Simulation summary

- CsNiSiO4 [P31c]: PBE+U largest single-site spin moment (m_max) 2.150 μB
- Si₂CGe [No. 156], +2% biaxial strain in the (0001) plane: PET-OMAD-S (machine-learned potential) volume 16.1 Å³/atom
- cubic SrVO₃: DFT-PBE electronic density of states near the Fermi level (within about 0.2 eV) 0.339 states/eV per atom
- B1 YP: PET-OMat-S (machine-learned potential) (remark: without LO-TO splitting) highest-frequency Γ mode without LO–TO splitting 220 cm⁻¹
- InGaO₃ [No. 140], at 3 GPa: PBE0@PBE computed minimum direct band gap 2.397 eV [measured: InGaO3 (β-Ga2O3 type, C2/m) at ambient pressure: band gap 3.3 eV (approximate)]
- Lu₃Co₂Si₃ [No. 63]: DFT-PBE largest single-site spin moment (m_max) 0.230 μB
- VCo₂Al [No. 225]: DFT-PBEsol volume 11.5 Å³/atom
- V₂InC [No. 194], +3% uniaxial strain along [1-100]: DFT-PBEsol lattice parameter a 3.051 angstrom, cell parameter along the c axis 13.33 angstrom, calculated density 7.197 g/cm³, average nearest-neighbor distance ⟨dNN⟩ 2.235 angstrom, minimum distance from V to its nearest neighbors 2.019 angstrom, first-shell V bond distance (max.) 2.050 angstrom
- KBiS₂ [No. 74]: revPBE formation enthalpy -0.75 eV atom⁻¹
- Ti₂HfO₅ [No. 8], -2.4% biaxial strain in the (001) plane: DFT-PBEsol first-shell O bond distance (max.) 2.236 angstrom, strain perpendicular to the (001) plane 1.892 %
- PtCu₂Al₆ [No. 139], at 3 GPa: MS2 electronic density of states near the Fermi level (within about 0.2 eV) 0.291 states/eV per atom
- Ba2ZrTiO6 [Fm-3m], +0.8% biaxial strain in the (110) plane: DFT-PBE strain-induced change in total energy 1.817 meV atom⁻¹, ⟨σ∥⟩ (tension positive) 2.507 GPa
- Pb₇Sn [No. 156]: DFT-PBEsol formation enthalpy 0.30 eV atom⁻¹
- GdYBr6, sheet, +0.5% biaxial strain in its plane: DFT-PBE average nearest-neighbor distance ⟨dNN⟩ 2.822 angstrom, geometric thickness (center to center of the outermost atoms) 3.239 angstrom, minimum distance from Br to its nearest neighbors 2.818 angstrom, first-shell Br bond distance (max.) 2.850 angstrom
- RuNiCu2 [R3m]: PW91 electronic density of states near the Fermi level (within about 0.2 eV) 0.999 states/eV per atom, average band velocity magnitude at EF 3.238 10⁵ m/s
- LuTeF [No. 166]: DFT-PBEsol (remark: without LO-TO splitting) highest-frequency Γ mode without LO–TO splitting 428 cm⁻¹